First-principles data

formula	case	method	remark	result
Si vacancy with added 3 H near the interface of nitrided SiO2 on 4H-SiC(11-20)	Δz = 2.2 Å into 4H-SiC from interface 1	HSE06	one site in one model; this method missed its lab check	isotropic C-13 hyperfine parameter of the atom with the largest spin population, charge 0 91.4 MHz
substitutional carbon on the oxygen site with additional hydrogen in the vicinity of the amorphous Al2O3/bixbyite In2O3(001) interface	in the bixbyite In2O3 region, d = 2.5 Å from interface 1	HSE06	one site in one model; this method missed its lab check	isotropic C-13 hyperfine parameter of the atom with the largest spin population, charge +2 85.6 MHz